{"compound": "oxygen vacancy near the interface of nitridation-treated SiO2 on the polar surfaces of 4H-SiC", "system": "nitrided SiO2/4H-SiC(0001) interface 1 (Si face), 0.9 Å into the a-SiO2, site coordinated by 2 Si", "method": "HISS", "remark": "one site in one model; the same calculation in HSE06 missed its lab check", "E(+2/0) − EV in terms of the 4H-SiC valence band edge [eV]": 0.57}